Simulation summary

r2SCAN+rVV10 gives DyH2(111)/Y2C(0001) a work of separation of 1.70 J/m², a shortest distance across of 2.31 Å and a contact potential of -1.01 eV. r2SCAN+rVV10 with HSE06 band edges gives the NaScO2(0001)/YFeO3(110) heterointerface a valence offset (film less substrate) of -0.485 eV and a conduction offset (film less substrate) of 1.67 eV.